{"formula": "Bi4Te2S", "sg": "#166", "xc": "optB86b-vdW", "net spin moment [Bohr magnetons per atom]": 0.0}
{"formula": "PbHfS3", "sg": "#161", "xc": "HSE06, on the structure from r²SCAN+rVV10", "high-frequency dielectric constant (HSE06)": 8.93}
{"formula": "ZnTaO3(102) surface", "sg": "#2", "xc": "r2SCAN", "γ_surf [J m-2]": 0.6}
{"formula": "Tl2BiSb", "sg": "#225", "xc": "r2SCAN", "spin polarization P of the electric current (P < 0 for minority spin) [%]": 0.00, "smallest principal plasma frequency [eV]": 7.99, "highest Drude plasma frequency along any direction [eV]": 7.99, "ρ × λ [10⁻¹⁶ Ω m²]": 9.0, "product of bulk resistivity and mean free path along the most favourable axis [10⁻¹⁶ Ω m²]": 9.0, "resistivity times electron mean free path along the axis where the product is largest [10⁻¹⁶ Ω m²]": 9.0}
{"formula": "WAl4", "sg": "Cm", "xc": "r2SCAN", "theoretical E_g [eV]": 0.0}
{"formula": "Cs5ScWO4(BO3)2", "sg": "P21", "xc": "r2SCAN", "volume [Å^3/atom]": 25}
{"formula": "Cu2HgSiSe4", "sg": "#121", "xc": "r2SCAN", "compression modulus [GPa]": 67}
{"formula": "KLiZn2As2", "sg": "P-3m1", "case": "(10-11) surface", "xc": "r²SCAN+rVV10", "γ_surf [J m-2]": 0.5}
{"formula": "ZnTiMoO6", "sg": "Pbcn", "xc": "r²SCANh, of the electrons alone, at long wavelengths", "birefringence magnitude": 0.205, "refractive index": 2.327}
{"formula": "InGeTaO6", "sg": "P42nm", "case": "(100) surface", "xc": "r2SCAN", "γ_surf [J m-2]": 1.1}
{"formula": "SrPb4Se5(110) surface", "sg": "#87", "xc": "r²SCAN+rVV10", "γ_surf [J m-2]": 0.5}
{"formula": "CsY6Bi2Te5", "sg": "#156", "xc": "r2SCAN", "compression modulus [GPa]": 48}